Calculated properties

PBEsol gives the band of the rock of SiH2 bonded to two O (mixed with the bend of OH bonded to Si; one mode per cell) at the reacting site after the step O-SiH3* + H2O → O-SiH2(OH)* + H2 (earlier: SiH3(NiPr2) binds at O-H and loses NiPr2 as HNiPr2) on alpha-cristobalite SiO2 (101) surface carrying 4.9 × 10¹⁴ single silanols/cm² (1.6 nm² cell) (remark: not checked against measurements; the product may have lower forms; rough, from few k-points) an infrared intensity (per cell, summed over both in-plane directions) of 110 km/mol.